Computed values

r²SCAN+U gives Sn2PuNaCl8 in P-1, #2 a mean atomic volume of 30.0 A^3/atom.
r²SCAN gives CsBaHgF6 in Imma a nearest-neighbour bond length d(Hg–F) of 2.08 Å, a nearest-neighbour bond length d(Ba–F) of 2.54 Å and a nearest-neighbour bond length d(Cs–F) of 2.94 Å.
r²SCAN gives RuCo4Zr5 in P4/mmm, #123 a magnetization M of 0.40 μ_B/atom.
r²SCAN gives Pt2Rh3Co in C2/m, #12 a nearest-neighbour bond length d(Co–Pt) of 2.65 Å, a nearest-neighbour bond length d(Rh–Pt) of 2.65 Å and a nearest-neighbour bond length d(Co–Rh) of 2.66 Å.
r²SCAN+U gives MnLi2Cl6 in P2_1/c, #14 a mean Bader charge on lithium atoms of 0.92 e, a mean Bader charge on manganese atoms of 1.67 e and a mean Bader charge on chlorine atoms of -0.58 e.
r²SCAN gives SrFeCoSi2 in I-4m2 a wavelength of the reflectance dip of 440 nm and a dip reflectivity R_dip of 37 %.
r²SCAN predicts that Mg6La2Si3 in P-62m, #189 has a mean atomic volume of 23.1 A^3/atom.
r²SCAN predicts that GaPdMgBa in R3m, #160 has a magnitude of the Mg quadrupole coupling constant of 14.1 MHz, a maximum magnesium nuclear quadrupole resonance (NQR) frequency of 4.24 MHz, a V_zz at the Pd nucleus of 4.77 ×10²¹ V/m², an EFG asymmetry (Pd) of 0.00, a magnitude of the Pd quadrupole coupling constant of 76.2 MHz and a maximum palladium nuclear quadrupole resonance (NQR) frequency of 22.8 MHz.